Crystal  Space group  System  Theory  Average nearest-neighbor distance around As (CN = 8) [Å]  Average nearest-neighbor distance around P (CN = 8) [Å]
AsCrMnP  Pm, no. 6  1 + 1 superlattice  PBEsol  2.485  2.473